First-principles data

When Co3 In2 [R-3m] is calculated with r2SCAN meta-GGA (remark: the magnetic order is undecided), the largest atomic moment is 1.67 μB, the magnetisation is 0.69 T, the size of the spin polarisation at Fermi level is 58 % and the lead of parallel spins over the best other order is 3 meV per magnetic atom.
We ran r2SCAN meta-GGA on Ir1 Mn2 [Cmmm] and found that its largest atomic moment is 3.68 μB, its magnetisation is 0.00 T, its size of the spin polarisation at Fermi level is 0.00 % and its lead of parallel spins over the best other order is -301 meV per magnetic atom.
We ran r2SCAN meta-GGA on Fe1 Ga1 [P6/mmm] and found that its largest atomic moment is 2.38 μB, its magnetisation is 0.00 T, its size of the spin polarisation at Fermi level is 0.00 % and its lead of parallel spins over the best other order is -35 meV per magnetic atom.
When GaVF6 [R-3] is calculated with HSEsol, the largest atomic moment is 1.54 μB, the magnetisation is 0.24 T and the lead of parallel spins over the best other order is 0.0 meV per magnetic atom.
When WMnB2 [Amm2] is calculated with r2SCAN meta-GGA, the largest atomic moment is 2.60 μB, the magnetisation is 0.00 T, the size of the spin polarisation at Fermi level is 0.00 % and the lead of parallel spins over the best other order is -53 meV per magnetic atom.
We ran r2SCAN meta-GGA on EuAl12O19 [P63mc] (remark: the magnetic order is undecided) and found that its largest atomic moment is 6.84 μB, its magnetisation is 0.28 T and its lead of parallel spins over the best other order is 0.0 meV per magnetic atom.
When Gd3 In1 N1 [Pm-3m] is calculated with r2SCAN meta-GGA, the largest atomic moment is 7.02 μB, the magnetisation is 2.20 T, the size of the spin polarisation at Fermi level is 55 % and the lead of parallel spins over the best other order is 14 meV per magnetic atom.
We ran r2SCAN meta-GGA on Ti7In3 [C2/m] and found that its largest atomic moment is 0.97 μB, its magnetisation is 0.00 T, its size of the spin polarisation at Fermi level is 0.00 % and its lead of parallel spins over the best other order is -23 meV per magnetic atom.